{"formula": "Ti2AlC", "sg": "P63/mmc, hexagonal", "case": "Sc_Al", "xc": "r2SCAN meta-GGA", "Bader charge on Sc [e]": 0.84, "magnetic moment on the Sc atom [μ_B]": 0.25, "relaxation volume ΔV_rel [Å³]": 5.5, "minimum Sc-Ti distance [Å]": 2.93, "minimum Sc-Al distance [Å]": 3.07}
{"formula": "4H-SiC", "case": "Sc_Si-F_i associate, 4H polytype, charge -2, on the Si site with 4 C at 1.88 to 1.89 Å, atom: Sc with 4 C at 2.13 to 2.18 Å and 1 F at 2.21 Å, part of the defect", "xc": "r2SCAN meta-GGA", "ground-state Bader charge of Sc [e]": 1.71}